Simulation summary

Task: estimate the hybrid DFT (HSE06) result for C on O's site next to a vacancy of O in monoclinic HfO2 (P21/c) (charge -1, spin 1/2, on the O site with 4 Hf at a mean 2.20 Å and the O site with 3 Hf at a mean 2.08 Å, about C1 symmetry, nucleus: Hf with 5 O at 2.09 to 2.20 Å and 1 C at 2.11 Å, 4.1 Å from the atom with the most spin) (remark: hardly checked against measurements for such a metal; the orbital term is left out, and may be large; the isotropic part lacks core polarization).
Answer: isotropic component of the ¹⁷⁷Hf hyperfine tensor 19.3 MHz and b(¹⁷⁷Hf) in A∥ = a + 2b 4.30 MHz